{"compound": "PtGe₃O₈", "space_group": "#3", "method": "r2SCAN", "mass density [g/cc]": 7.84, "cohesive energy E_c [eV/atom]": 4.81}
{"compound": "Pt₆Cu₅As", "space_group": "#71", "method": "r2SCAN", "mass density [g/cc]": 15.72, "energy relative to the most stable decomposition products [meV atom⁻¹]": 35, "cohesive energy E_c [eV/atom]": 4.90, "electronic density of states at the Fermi level N(E_F) [per eV per atom]": 0.37}